First-principles data

Within r²SCAN, In_As close to the HfO2–InAs(001) interface, InAs In-terminated (1.1 Å into the InAs from interface 2, the lower cation-terminated (001) face of InAs against HfO2, at a site bonded to 4 In) (remark: one site in one model; one charge is only metastable; includes a wider rearrangement of the stack; its depth differs with its charge; the same calculation in HSE06 missed its lab check) is found to have a transition level above valence band of InAs (+1/0) of -0.05 eV.